According to r2SCAN+rVV10, the (11-20) surface of Ba3YTe2Se3 in P63/mcm has a surface energy of 0.58 J/m².
At the VASP (PBEsol with hybrid band edges) level, beryllium-doped GaAs with a dopant concentration of 10^16.4 cm⁻³, annealed at 400 °C after growth at 600 °C, an anion share of 0.2 and a hydrogen partial pressure of 10^−1 bar (remark: an upper limit) shows a log10 of the compensating charge per cm³ of 12.
At the HSE06 level, CsSn2BrCl4 in I4/mcm shows a computed band gap of 3.41 eV.
According to r2SCAN+rVV10, the (001) face of KCu(OH)<sub>2</sub> in P2<sub>1</sub>/c, no. 14 has a surface energy of 0.23 J/m².
According to the study of a defect (r2SCAN+rVV10, against HSE06's band edges), a H<sub>i</sub> center in 1T-Sc<sub>2</sub>CCl<sub>2</sub> has a defect's formation energy in mid-gap, under the growth that favours it of 0.28 eV and a formation energy of interstitial H⁺ at the valence-band top of -0.54 eV.
At the r2SCAN+rVV10 level, KNa<sub>3</sub>Th<sub>2</sub>P<sub>4</sub> in P-3m1, no. 164 shows a formation energy of -0.90 eV per atom.
At the r²SCAN level, BiIrWO6 in Pna21 shows a net magnetic moment of 0.00 μB per atom.
At the r2SCAN+rVV10 level, B2 SrTe shows a density of 5.37 g/cm³, an energy above competing phases of 250 meV/atom and a cohesive energy of 4.01 eV/atom. Experimentally, SrTe (Fm-3m) has a cohesive energy of 165 kcal/mol. Experimentally, SrTe (rock-salt, Fm-3m) has a density of 4.83 g/cm³.
At the r²SCAN level, NaBiO<sub>3</sub> in Cmcm, no. 63 (remark: no self-trapped carrier was found) shows an electron self-trapping energy of 0.00 eV.
According to r²SCAN, WMoO6 in Pmn21 has a net magnetic moment of 0.00 μB per atom.
According to HSE06+D3, ZrBrCl in P-3m1, no. 164 has a net magnetic moment of 0.00 μB per atom.
At the r²SCAN level, Cs<sub>2</sub>Ag<sub>2</sub>GeS<sub>4</sub> in P2/c, no. 13 shows a density of 4.21 g/cm³, an energy above competing phases of 36 meV/atom and a cohesive energy of 3.31 eV/atom.
According to GGA-PBEsol, ⅔ H + ⅓ I on Si(111) at +0.7% strain has a grafting energy of -0.264 eV per site.
According to r²SCAN, ThTl3 in Pm-3m has a density of 12.65 g/cm³, a cohesive energy of 3.28 eV/atom and a states at Fermi level of 0.649 per eV per atom. Experiment gives it a density of 13.11 g/cm³ (L12, 298 K, X-ray powder diffraction).
At the Quantum ESPRESSO (PBE, equivalent core) level, the +1.5%-strained H<sub>2</sub>N–Si–Si–CH<sub>3</sub> dimer configuration shows a Si 2p shift of the left atom of 0.63 eV and a Si 2p shift of the right atom of 0.28 eV.
At the GGA-PBE level, anti-NiAs-type RhB shows a net magnetic moment of 0.00 μB per atom.